First-principles data

Within DFT (r2SCAN), an O atom (of a hydroxyl; neighbours Zn at 2.06 Å (which has 4 O), In at 2.11 Å (5 O), Zn at 2.26 Å (5 O); H at 0.978 Å; 0.98 Å from the defect) at interstitial H (charge +1; as a hydroxyl; nearest metals Zn at 2.2 Å, Ga at 2.4 Å, Zn at 2.6 Å, Zn at 2.7 Å and In at 2.7 Å) in amorphous InGaZnO₄ generated with a cooling rate of 270 K/ps (remark: such values missed their lab check; a learned potential made the glass; the sign means little, as η is near 1) is found to have a quadrupole coupling C_Q of ¹⁷O of -5.40 MHz and a field-gradient asymmetry η of 0.91.